First-principles data

Mn<sub>12</sub>Fe<sub>17</sub> [I-43m, #217], transition: Curie by r²SCAN -> energy of disordered spins above the order 134 meV per spin, share of their size that disordered spins keep 96 %, change of pressure as the spins disorder -1.2 GPa
Ta<sub>2</sub>Mn<sub>3</sub>Ru [P6<sub>3</sub>/mmc, #194], transition: Néel by r²SCAN -> energy of disordered spins above the order 113 meV per spin, share of their size that disordered spins keep 100 %, change of pressure as the spins disorder 0.7 GPa
NiAs-type manganese antimonide [P6<sub>3</sub>/mmc, #194], transition: Curie by r²SCAN -> energy of disordered spins above the order 114 meV per spin, share of their size that disordered spins keep 99 %, change of pressure as the spins disorder -0.3 GPa
MgNi<sub>2</sub>O<sub>3</sub> [Immm, #71], transition: Néel by r²SCAN -> energy of disordered spins above the order 64 meV per spin, share of their size that disordered spins keep 102 %, change of pressure as the spins disorder 0.9 GPa